1. YIrSi3 [I4mm], (100) surface, slab thickness = 6.2 Å: r²SCAN mean nearest-neighbor separation 2.472 Å, height difference between the highest and lowest nuclei in the film 4.363 Å, shortest nearest-neighbor distance 2.277 Å
2. Ba2Pd3AgSb4 [P-4m2], neutral B interstitial, 30-atom cell, from the pure elements: HSE06 (remark: doubtful: it includes the strain energy of another functional's geometry) formation enthalpy 1.64 eV
3. TiAl3-type Pd3In, Sb_Pd (site 2 of 2), Sb doping level: 6.67%: MS0 average DOS within approximately ±0.4 eV of the Fermi level 0.427 states/eV per atom
4. BaPd2Al [R-3m], Pd_Al^×, vs. pure elements, 52 atoms/cell: MS0 (remark: doubtful: it includes the strain energy of another functional's geometry) formation enthalpy 1.08 eV